Simulation summary

Q: What does HSE03+SOC give for Ti2TaGe2 [No. 127]?
A: The density of electronic states g(E) within roughly 0.2 eV on either side of the Fermi level is 0.370 states/eV per atom.

Q: What does LDA give for a sheet of TiSTe [R-3m] (3 layers)?
A: The density of electronic states g(E) within roughly 0.2 eV on either side of the Fermi level is 0.489 states/eV per atom.

Task: estimate the r2SCAN result for a (010) film of Ta2NbAsP2 (about 15 Å thick ({10-10} on the underlying hexagonal axes), with V for the outermost Ta).
Answer: density of electronic states g(E) within roughly 0.2 eV on either side of the Fermi level 0.295 states/eV per atom, electron spin polarization in an energy window around EF 63.63 % and largest atomic spin magnetic moment 1.882 Bohr magnetons

Q: What does r2SCAN give for Nb6FeAs2 [No. 189]?
A: The density of electronic states g(E) within roughly 0.2 eV on either side of the Fermi level is 0.691 states/eV per atom.

Q: What does PBEsol give for a (11-20)-oriented film of MnCuGa (~8 Å thick, outermost Cu replaced by Ni)?
A: The density of electronic states g(E) within roughly 0.2 eV on either side of the Fermi level is 0.706 states/eV per atom, the electron spin polarization in an energy window around EF is -39.58 % and the largest atomic spin magnetic moment is 3.433 Bohr magnetons.

Q: What does PBEsol give for the ScNi(110) surface [No. 221] (17.7 Å thick film)?
A: The density of electronic states g(E) within roughly 0.2 eV on either side of the Fermi level is 0.680 states/eV per atom.

Q: What does LDA give for the Ti2Ir(100) surface [No. 139] (6.1 Å thick film)?
A: The density of electronic states g(E) within roughly 0.2 eV on either side of the Fermi level is 1.282 states/eV per atom.

Q: What does MS-B86bl give for the Y2C electride(10-11) surface [No. 166] (15.2 Å thick film)?
A: The density of electronic states g(E) within roughly 0.2 eV on either side of the Fermi level is 0.818 states/eV per atom.

Q: What does MS0 give for ordered CdS0.25Se0.75 [No. 12]?
A: The density of electronic states g(E) within roughly 0.2 eV on either side of the Fermi level is 0.152 states/eV per atom.

Task: estimate the r2SCAN result for the Au3InAl(010) surface [No. 11] (4.3 Å thick film).
Answer: density of electronic states g(E) within roughly 0.2 eV on either side of the Fermi level 0.440 states/eV per atom

Q: What does LDA give for the CoTi2Ge2(100) surface [No. 127] (9.1 Å thick film)?
A: The density of electronic states g(E) within roughly 0.2 eV on either side of the Fermi level is 0.612 states/eV per atom.

Task: estimate the LDA result for the Ga3NAsSb(100) surface [No. 44] (7.5 Å thick film).
Answer: density of electronic states g(E) within roughly 0.2 eV on either side of the Fermi level 0.137 states/eV per atom

Task: estimate the r2SCAN result for the Mo2Zn(10-10) surface [No. 164] (11.5 Å thick film).
Answer: density of electronic states g(E) within roughly 0.2 eV on either side of the Fermi level 0.730 states/eV per atom

Task: estimate the PBEsol result for the (11-20) surface of LaHfAu2Ga2 [P-6m2] (6.7 Å film).
Answer: density of electronic states g(E) within roughly 0.2 eV on either side of the Fermi level 0.870 states/eV per atom

Q: What does vdW-DF3-opt2 give for the (001) surface of Sc3Se [Cmcm] (8.5 Å film)?
A: The density of electronic states g(E) within roughly 0.2 eV on either side of the Fermi level is 1.338 states/eV per atom.

Task: estimate the r2SCAN result for the Ir2ZnGa(110) surface [No. 123] (6.4 Å thick film).
Answer: density of electronic states g(E) within roughly 0.2 eV on either side of the Fermi level 0.561 states/eV per atom

Q: What does r2SCAN give for the YbAu2Si2(100) surface [No. 139] (4.3 Å thick film) (remark: doubtful)?
A: The density of electronic states g(E) within roughly 0.2 eV on either side of the Fermi level is 1.342 states/eV per atom.

Task: estimate the HISS+SOC result for a (10-10)-oriented film of Pd6Sn2Si (slab thickness of about 12 Å, indexed in the ordered cell, Pd atoms nearest the surface replaced with Ni).
Answer: density of electronic states g(E) within roughly 0.2 eV on either side of the Fermi level 0.224 states/eV per atom

Task: estimate the PBEsol result for the CaLaPd2As2(11-20) surface [No. 164] (4.3 Å thick film).
Answer: density of electronic states g(E) within roughly 0.2 eV on either side of the Fermi level 1.188 states/eV per atom

Q: What does HSE06 give for the (10-10) surface of Sc6MnAs2 [P-62m] (18.7 Å film)?
A: The density of electronic states g(E) within roughly 0.2 eV on either side of the Fermi level is 0.483 states/eV per atom.

Task: estimate the HSE06 result for the TaPd2(010) surface [No. 71] (7.7 Å thick film).
Answer: density of electronic states g(E) within roughly 0.2 eV on either side of the Fermi level 0.567 states/eV per atom

Q: What does TM give for a sheet of TaSeTe [P3m1] (2 layers)?
A: The density of electronic states g(E) within roughly 0.2 eV on either side of the Fermi level is 0.665 states/eV per atom.

Task: estimate the HSE06 result for the RuCuAl4(101) surface [No. 125] (11.7 Å thick film).
Answer: density of electronic states g(E) within roughly 0.2 eV on either side of the Fermi level 0.327 states/eV per atom

Task: estimate the MS-PBEl result for the Nb4Mo3Ru2(10-10) surface [No. 164] (7.7 Å thick film) (remark: doubtful).
Answer: density of electronic states g(E) within roughly 0.2 eV on either side of the Fermi level 0.873 states/eV per atom